{"compound": "ordered TiGe0.5Si1.5", "space_group": "P2/c", "method": "r2SCAN", "density of electronic states g(E) within roughly 0.4 eV on either side of the Fermi level [states/eV per atom]": 0.341}
{"compound": "NbZrTi2Si4", "space_group": "Pm", "method": "revPBE", "density of electronic states g(E) within roughly 0.4 eV on either side of the Fermi level [states/eV per atom]": 0.432}
{"compound": "HfNbCN", "space_group": "P3m1", "method": "LDA", "density of electronic states g(E) within roughly 0.4 eV on either side of the Fermi level [states/eV per atom]": 0.199}
{"compound": "Hf2ZrCN2", "space_group": "P-3m1", "method": "LAK", "density of electronic states g(E) within roughly 0.4 eV on either side of the Fermi level [states/eV per atom]": 0.268}
{"compound": "ordered Ta0.25Nb0.75N", "space_group": "Imm2", "method": "LAK", "density of electronic states g(E) within roughly 0.4 eV on either side of the Fermi level [states/eV per atom]": 0.160}
{"compound": "ordered Zr0.25Ti1.75N", "space_group": "Amm2", "system": "neutral Ti vacancy (V_Ti) (site 2 of 4), 24-atom host supercell", "method": "r2SCAN+SOC", "density of electronic states g(E) within roughly 0.4 eV on either side of the Fermi level [states/eV per atom]": 0.577}
{"compound": "AuMn", "space_group": "Pm-3m", "system": "neutral Mn on the Au site (Mn_Au), 32-atom host supercell", "method": "PBEsol", "density of electronic states g(E) within roughly 0.4 eV on either side of the Fermi level [states/eV per atom]": 0.669, "spin polarisation in the vicinity of the Fermi level [%]": -10.95, "cell spin magnetic moment [μ_B]": 3.928, "maximum local spin moment [μ_B]": 3.769}
{"compound": "W3MoS2Te6", "space_group": "Pm", "method": "r2SCAN+D3(BJ)", "density of electronic states g(E) within roughly 0.4 eV on either side of the Fermi level [states/eV per atom]": 0.248}
{"compound": "TiTaC2", "space_group": "R-3m", "system": "N substituting for C, 1 in 14", "method": "r2SCAN", "density of electronic states g(E) within roughly 0.4 eV on either side of the Fermi level [states/eV per atom]": 0.291}
{"compound": "TiCrC2", "space_group": "R-3m", "system": "neutral Ti vacancy, 28-atom cell", "method": "PBEsol", "density of electronic states g(E) within roughly 0.4 eV on either side of the Fermi level [states/eV per atom]": 0.497}
{"compound": "NbTaSi2", "space_group": "Pmm2", "system": "Ga substituting for Si (next to 2 Nb, 6 Si and 4 Ta), 25% Ga", "method": "PBE", "density of electronic states g(E) within roughly 0.4 eV on either side of the Fermi level [states/eV per atom]": 0.418}
{"compound": "BeZnSi2C2S2", "system": "two-dimensional (2D) nanosheet", "method": "r2SCAN+D3(BJ)", "density of electronic states g(E) within roughly 0.4 eV on either side of the Fermi level [states/eV per atom]": 0.129}
{"compound": "C15b Be5Au", "system": "Si incorporated on the Be sublattice (Si_Be) (6-fold site), with 20% silicon", "method": "WC", "density of electronic states g(E) within roughly 0.4 eV on either side of the Fermi level [states/eV per atom]": 0.259}
{"compound": "Ru2Fe4CoNi5", "space_group": "I4mm", "method": "PBEsol", "density of electronic states g(E) within roughly 0.4 eV on either side of the Fermi level [states/eV per atom]": 1.037, "spin polarisation in the vicinity of the Fermi level [%]": -18.07, "maximum local spin moment [μ_B]": 2.637}
{"compound": "NbSiC2", "space_group": "P63mc", "system": "Ga incorporated on the Si sublattice (Ga_Si), 1 in every 8 substituted", "method": "RPBE", "density of electronic states g(E) within roughly 0.4 eV on either side of the Fermi level [states/eV per atom]": 0.375}
{"compound": "Ga2AlPSb2", "space_group": "P3m1", "system": "neutral Al-on-Sb antisite (next to 1 Al and 3 Ga), 24-atom cell", "method": "TPSS", "density of electronic states g(E) within roughly 0.4 eV on either side of the Fermi level [states/eV per atom]": 0.195}
{"compound": "TaMo3S8", "space_group": "Imm2", "method": "PBE+D3(BJ)", "remark": "doubtful", "density of electronic states g(E) within roughly 0.4 eV on either side of the Fermi level [states/eV per atom]": 0.229}
{"compound": "ordered Ta0.6Nb0.4N", "space_group": "Amm2", "system": "S incorporated on the N sublattice (S_N) (site 2 of 5), with 20% sulfur", "method": "optB86b-vdW", "density of electronic states g(E) within roughly 0.4 eV on either side of the Fermi level [states/eV per atom]": 0.237}
{"compound": "ordered W0.5Mo0.5OS", "space_group": "P-6m2", "system": "Sb incorporated on the Mo sublattice (Sb_Mo), -1% biaxial strain in the (0001) plane (indexed on the ordered cell), 1 in 4", "method": "LDA", "density of electronic states g(E) within roughly 0.4 eV on either side of the Fermi level [states/eV per atom]": 0.303}
{"compound": "Ti3VO8", "space_group": "C2/m", "method": "PW91", "remark": "doubtful", "density of electronic states g(E) within roughly 0.4 eV on either side of the Fermi level [states/eV per atom]": 0.291, "spin polarisation in the vicinity of the Fermi level [%]": 80.71}
{"compound": "Hf4CN3", "space_group": "R-3m", "system": "neutral N vacancy (V_N) (site 1 of 2), 32-atom host supercell", "method": "optB88-vdW", "density of electronic states g(E) within roughly 0.4 eV on either side of the Fermi level [states/eV per atom]": 0.254}
{"compound": "MoCrB4", "space_group": "R-3m", "method": "PBE", "density of electronic states g(E) within roughly 0.4 eV on either side of the Fermi level [states/eV per atom]": 0.367}
{"compound": "LaPd2In", "space_group": "P63/mmc", "system": "Lu incorporated on the La sublattice (Lu_La), 1 in every 8 substituted", "method": "PBEsol", "density of electronic states g(E) within roughly 0.4 eV on either side of the Fermi level [states/eV per atom]": 0.526}
{"compound": "MoRh", "space_group": "R-3m", "system": "biaxially strained by -1% in the (0001) plane ({111} in cubic notation)", "method": "PBEsol+D3(BJ)-ATM", "density of electronic states g(E) within roughly 0.4 eV on either side of the Fermi level [states/eV per atom]": 0.931}